{"formula": "LiZrCoSi", "sg": "F-43m, #216", "xc": "r2SCAN meta-GGA", "formation energy from the elements [eV/atom]": -0.56}